Q: What does HSE give for interstitial Si in 4H-SiC (P63mc) (in its lowest form at each charge) (remark: not checked against measurements)?
A: The change in formation energy at a hydrostatic volume change of -1.5% (charge +2, Fermi level at the valence band top) is 253 meV, the change in formation energy at a hydrostatic volume change of +1.5% (charge +2, Fermi level at the valence band top) is -246 meV, the change in formation energy at -2% biaxial strain in the (001) plane (charge +2, Fermi level at the valence band top) is 596 meV, the change in formation energy at +2% biaxial strain in the (001) plane (charge +2, Fermi level at the valence band top) is -268 meV, the change in formation energy at -1% strain under uniaxial stress along [100] in the most favourable orientation (charge +2, Fermi level at the valence band top) is 220 meV and the change in formation energy at +1% strain under uniaxial stress along [100] in the most favourable orientation (charge +2, Fermi level at the valence band top) is -17 meV.

Q: What does transition-state theory on HSE06-D3(BJ)//r2SCAN+rVV10 give for the reaction C11H19O2* + H2O → Hthd + OH* at a full inhibitor layer of 2,2,6,6-tetramethyl-3,5-heptanedione (enol) (bound by Hthd + OH* → C11H19O2* + H2O; 1.4 per nm²) on amorphous SiO2 with 4.1 OH per nm² (1.45 nm² cell, gas at 10 Pa) (remark: r2SCAN+rVV10 missed its lab check on layers' densities and losses; one patch of a glass that a learned potential made; the loss may only thin the layer; the reference surface relaxed to a lower form; the slab has a lower form)?
A: The log10 of the net rate per site in s⁻¹, ignoring competing reactions (150 °C) is -9.9, the log10 of the net rate per site in s⁻¹, ignoring competing reactions (250 °C) is -8.0, the log10 of the net rate per site in s⁻¹, ignoring competing reactions (350 °C) is -6.6 and the log10 of the net rate per site in s⁻¹, ignoring competing reactions (450 °C) is -5.7.

Q: What does HSE give for interstitial O in amorphous In2O3 (at a site where it rests at charge 0 as a peroxide ion, with O bonded to In at 2.13 Å, and O bonded to In at 2.11 Å, In at 2.17 Å) (remark: a learned potential made the glass; not checked against measurements, and a related check on crystals missed; a single hole may be bound too weakly; one site in one model; includes a lasting rearrangement of the glass)?
A: The effective correlation energy U is -0.67 eV.

Task: estimate the r²SCAN result for O solute at the (10-12)[1-210] symmetrical tilt grain boundary in hcp Ru (one impurity atom per 0.69 nm²) (remark: not checked against measurements).
Answer: free-surface segregation energy from an interstitial site in bulk Ru (negative if bound) (solute at its most stable site on either fracture surface) -4.50 eV

Q: What does RPBE//rev-vdW-DF2 give for the surface step CH3NC(CH3)NC* + O* → CH2NC(CH3)NC* + OH* on the (111) face of iridium (remark: not checked against measurements)?
A: The reaction energy (each species adsorbed separately) is -0.02 eV.

Task: estimate the rev-vdW-DF2 result for MoOCl4 adsorbed on bare NiAl(110) (coverage 1.08 per nm², intact) (remark: at best metastable, as a reacted form is lower in r2SCAN+rVV10).
Answer: shortest bond from adsorbate Mo to surface Ni 2.56 Å

Q: What does r2SCAN+rVV10 give for initially clean Al(110) after adsorption of 1.1 F atoms per nm² (periodic surface cell, 0.90 nm² in area)?
A: The mean Bader charge (added F bonded to 1 Al) is -0.92 e and the mean F-Al bond length (added F bonded to 1 Al) is 1.669 Å.

Q: What does GGA-PBEsol give for tetragonal ZrO2 in P42/nmc with Al at 12.5% and Ti at 6.25% of the cation sites and O vacancies at 3.12% of the O sites for charge neutrality (zero pressure, one Zr26Al4Ti2O62 SQS) (remark: the same calculation in r2SCAN+rVV10 missed its lab check)?
A: The energy relative to the polar Pca21 phase is -47.3 meV per formula unit.

Task: estimate the r2SCAN on r2SCAN+rVV10 geometries result for a surface Si atom (bonded to 3 Co and 2 Si, and to Ta of the adsorbate; 0.1 Å above the adsorbate-free surface's top heavy atom) beside reacted Ta(NMe2)5 (split into C8H24N4Ta (on Co and Si) and C2H6N (on Si)) on bare CoSi2(111), ending in a Si-Co-Si trilayer (coverage 0.91 per nm²) (remark: other products may be lower).
Answer: Bader charge of Si (ground state) 0.38 e and Bader charge of Si (with the core hole, counting its charge) -0.49 e

Q: What does HSE give for H_i near the a-HfO2/a-In3GaZn2O8 interface (5.6 Å into the amorphous HfO2 from interface 2, bonded to 1 Hf + 1 O at charge +1, bonded to 2 Hf at charge -1, Fermi level at the VBM of amorphous In3GaZn2O8, against H2 molecules) (remark: one site in one model; not checked against measurements)?
A: The formation energy (charge +1) is -2.96 eV and the formation energy (charge -1) is 3.86 eV.

Task: estimate the transition-state theory on r2SCAN+rVV10 result for the reaction N-H* + Ru(tmm)(CO)3 → N-Ru(CO)3(tmm·H)* (Ru(tmm)(CO)3 = tricarbonyl(trimethylenemethane)ruthenium) at a full inhibitor layer of trichloro(propyl)silane (bound by Si(nPr)Cl3 + H* → SiC3H7Cl2* + HCl; 2.6 per nm²), less one molecule per cell, on amorphous Si3N4 with 4.3 NH2 and 4.3 NH per 100 Å² of surface (supercell area 1.16 nm², p_gas = 10 Pa) (remark: not checked against measurements; from a constrained structure, not a true saddle; its edge-sharing tetrahedra may be unusually reactive; one patch of a glass that a learned potential made; the product can fall back, so it assumes a further step that takes 1 s; the slab has a lower form; the true top may be higher; with estimated vibrations).
Answer: log10 of the net rate per site in s⁻¹, ignoring competing reactions (150 °C) -22.5, log10 of the net rate per site in s⁻¹, ignoring competing reactions (250 °C) -20.8 and log10 of the net rate per site in s⁻¹, ignoring competing reactions (350 °C) -19.6

Task: estimate the PBEsol on HSE06 geometries result for the model's 4 O atoms bonded to two Al, one Hf and one Zr in the orthorhombic Hf0.5Zr0.5O2 in a stack of orthorhombic Hf0.5Zr0.5O2(100) slab supported on non-crystalline Al2O3 (remark: atoms' shifts narrowly missed their lab check; one small model of the interface; the alloy is an ordered stand-in).
Answer: mean initial-state O 1s binding-energy shift (relative to the mean line inside the orthorhombic Hf0.5Zr0.5O2) -0.06 eV, lowest initial-state O 1s binding-energy shift (relative to the mean line inside the orthorhombic Hf0.5Zr0.5O2) -0.15 eV and highest initial-state O 1s binding-energy shift (relative to the mean line inside the orthorhombic Hf0.5Zr0.5O2) -0.02 eV

Q: What does DFT-LDA give for monoclinic (P21/c) ZrO2 with Dy on 18.8% of the cation sites and compensating vacancies on 4.69% of the O sites (stress-free, one quasi-random Zr26Dy6O61 cell) (remark: not checked against measurements; 4f levels left out)?
A: The theoretical band gap (counting any defect levels) is 3.56 eV.

Task: estimate the GGA-PBEsol result for randomly distributed Zr vacancies in ZrSi2 (#63) (5.9 defects per 100 lattice sites, i.e. 18% of the Zr sublattice).
Answer: shortest distance from Zr to the nearest Zr 3.35 Å, shortest distance from Zr to the nearest Si 2.59 Å and shortest distance from Si to the nearest Si 2.29 Å

Task: estimate the r2SCAN+rVV10 result for rock salt-type Al0.75Sc0.25N:Y (2.08% of cations) (zero pressure, one Al35Sc12YN48 SQS).
Answer: volume per cation site 18.43 Å³

Task: estimate the r2SCAN + Boltzmann transport with a constant relaxation time result for L21 Ni2VGa (structure optimized with r2SCAN) (remark: this method missed its lab check on Hall coefficients for a constant mean free path; the lattice has imaginary phonons at 295 K in one or more functionals).
Answer: ordinary weak-field Hall coefficient at 295 K (negative if electron-like) 1.36 ×10⁻¹⁰ m³/C

Task: estimate the PBE0-D3(BJ)/SMD//B3LYP-D4 with 12 explicit outer waters result for [Ru(H2O)6]²⁺ + C6H5N3 ⇌ [Ru(C6H5N3)(H2O)5]²⁺ + H2O in water (ligand, in any protonation state: benzotriazole) (remark: the same calculation in ωB97M-V/SMD missed its lab check; the method's mean absolute error on like measurements is 2.2 log units; a structure keeps a stray imaginary mode).
Answer: log10 of the binding constant at 25 °C 10.8

Q: What does scalar-relativistic MP2 give for an isolated neutral Li–Li atom pair (lowest-energy electronic solution found, vs. two non-interacting atoms) (remark: not checked against measurements)?
A: The interaction energy (2.2 Å apart) is -0.452 eV.

Q: What does rev-vdW-DF2 give for F-precovered Mo(110) (7.1 F per nm²) with adsorbed NH3 (slab area 1.12 × 10⁻¹⁴ cm² per cell) (remark: this method missed its lab check on clean surfaces)?
A: The adsorption energy (negative if bound) is -1.09 eV and the change in adsorption energy from the clean surface (positive if weaker) is 0.03 eV.

Q: What does r2SCAN+rVV10 give for an antipolar Pbca HfO2 (001) slab in vacuum (6 cation layers) (pristine surface, indexed using lattice parameters 10.0, 5.2 and 5.0 Å) (remark: not checked against measurements)?
A: The spacing between cation layers 1 and 2 (counted from the surface, mean of both faces) is 2.273 Å, the spacing between cation layers 2 and 3 (counted from the surface, mean of both faces) is 2.570 Å and the spacing between cation layers 3 and 4 (counted from the surface, mean of both faces) is 2.517 Å.

Q: What does r²SCAN give for interstitially incorporated Mo in amorphous La2O3 (charge state +6, averaged over the lowest-energy site in each cell) (remark: a learned potential made the glass)?
A: The Bader charge of Mo is 2.81 e and the net spin moment is 0 μB.

Task: estimate the r2SCAN+rVV10 + SOC result for interstitial Li inside the layer in free-standing monolayer 2H-MoTe2 (remark: such values missed their lab check).
Answer: transition level above valence band (-1/-2) 1.53 eV, transition level below conduction band (-1/-2) -0.50 eV and transition level relative to the vacuum level (-1/-2) -3.41 eV

Q: What does r2SCAN-D4//ωB97X-D3(BJ) give for the gas-phase dissociative electron attachment e⁻ + iPr-amd → CH3CHNC(CH3)NCH(CH3)2 + CH3⁻ (parent molecule: the neutral radical of the N,N'-diisopropylacetamidinato ligand) (remark: not checked against measurements)?
A: The thermochemical threshold energy at 0 K is 1.20 eV.

Q: What does ωB97X-D3(BJ) give for the TS for the homogeneous vapor-phase exchange of ligands that converts MoF6 and SiH(CH3)3 into MoHF5 and SiF(CH3)3 (singlet PES)?
A: The Mo-F distance (breaking bond) is 2.00 Å, the Mo-F Mayer bond order (breaking bond) is 0.57, the Si-H distance (breaking bond) is 1.67 Å, the Si-H Mayer bond order (breaking bond) is 0.34, the Mo-H distance (forming bond) is 1.76 Å and the Mo-H Mayer bond order (forming bond) is 0.57.

Task: estimate the PBE0-D3(BJ)/SMD//B3LYP-D4 result for the aqueous cleavage of the Ge-S bond of Ge(OH)3-SGeH3 (a cluster model of sulfur-passivated germanium) by water (3 further explicit waters, in pure water, associative path) (remark: this method missed its lab check).
Answer: Gibbs energy of the reactant complex relative to the separated reactants (25 °C) 8.4 kJ/mol, Gibbs energy of the first transition state relative to the separated reactants (Ge-O forms and 2 H transfers, 25 °C) 63.0 kJ/mol, Gibbs energy of the intermediate relative to the separated reactants (adduct, 25 °C) 66.6 kJ/mol, Gibbs energy of the second transition state relative to the separated reactants (Ge-S breaks, 25 °C) 82.2 kJ/mol and Gibbs energy of the product complex relative to the separated reactants (25 °C) 32.6 kJ/mol

Q: What does LAK on r2SCAN geometries give for an O atom (bonded to 2 In and 2 Zn; 3.14 Å from the defect) at an O vacancy (charge 0; the missing O was bonded to 2 In and 1 Zn; nearest metals In at 1.8 Å, In at 1.9 Å, Zn at 2.0 Å, Ga at 3.0 Å and Zn at 3.4 Å) in amorphous InGaZnO4 generated with a cooling rate of 3 K/ps (remark: such values missed their lab check; a learned potential made the glass)?
A: The quadrupole coupling C_Q of ¹⁷O is 2.04 MHz.

Task: estimate the B3LYP-D4/C-PCM result for the second transition state in the aqueous cleavage of the Si-N bond of Si(NH2)3-N(SiH3)2 (a cluster model of silicon nitride) by NH2OH (by its O) (3 further explicit waters, etchant at 1 mol/L, associative path; at this point: H transfer).
Answer: Si-N distance (bond to the leaving group) 1.772 Å and magnitude of the imaginary frequency 981 cm-1

Q: What does LAK on r2SCAN geometries give for an O atom (bonded to 4 Ga at 1.89 to 2.18 Å) in amorphous Ga-Zn oxide (Ga:Zn = 2:1) (defect-free, quenched sample 2) (remark: such values missed their lab check; a learned potential made the glass)?
A: The quadrupole coupling C_Q of ¹⁷O is 3.30 MHz.

Task: estimate the r2SCAN with half a core hole result for an O atom (neighbours In at 2.12 Å (which has 6 O), In at 2.17 Å (5 O), In at 2.26 Å (6 O), In at 2.27 Å (5 O); 2.76 Å from the defect) at an O vacancy (charge +2; the missing O was bonded to 2 In and 1 Ga; nearest metals In at 2.4 Å, In at 2.5 Å, Ga at 3.0 Å, In at 3.2 Å and Ga at 3.4 Å) in amorphous indium-gallium oxide (3:1 In:Ga) (1 eV broadening applied, energy calibrant: measured ZnO peak) (remark: not checked against measurements; a learned potential made the glass).
Answer: peak cross-section of the O K-edge absorption (1st of 2 peaks) 1.40 Mb and peak cross-section of the O K-edge absorption (2nd of 2 peaks) 0.99 Mb

Task: estimate the LAK on r2SCAN geometries result for an O atom (bonded to 2 In and 1 Ga; 2.79 Å from the defect) at an O vacancy holding one H (charge -1; as H on metal; the missing O was bonded to 4 In; nearest metals In at 2.0 Å, In at 2.1 Å, In at 2.2 Å, In at 2.8 Å and Ga at 3.3 Å) in amorphous In-Ga oxide (In:Ga = 1:2) (remark: such values missed their lab check; a learned potential made the glass; metals trap two of the electrons, and in HSE06 such forms are almost never as stable as charge +1).
Answer: quadrupole coupling C_Q of ¹⁷O 4.21 MHz

Task: estimate the r2SCAN+rVV10 result for HNMe2 adsorbed on bare anatase TiO2(101) (undissociated, 0.86 molecules/nm²).
Answer: adsorption energy (negative if bound) -1.51 eV

Q: What does RPBE on rescaled rev-vdW-DF2 geometries give for I in place of one N atom in the top plane of the TiN(100) surface (I does not stay on-site when relaxed) (remark: the same calculation in rev-vdW-DF2 missed its lab check on pure metals; run without spin, though it may be magnetic)?
A: The substitution energy (I taken from gaseous HI minus ½ H2, N returned to gaseous NH3 minus 3/2 H2) is -0.62 eV.